Computed values

Q: What does PBEsol on rescaled r2SCAN geometries give for cleavage through a sheet of Hf on Cu sites in the (100) plane of Cu [Fm-3m] (3.92 Hf per nm² or 1 per 4 primitive cells of the plane, neutral cell, cut between atomic planes 1.79 Å apart) (remark: not checked against measurements)?
A: The change in the rigid work of separation per Hf atom (from the pure crystal's) is 0.26 eV, the peak traction (in rigid separation, estimated at r2SCAN's peak opening) is 24.9 GPa and the relative change in the peak traction (from the pure crystal's, estimated at r2SCAN's peak opening) is 0.0 %.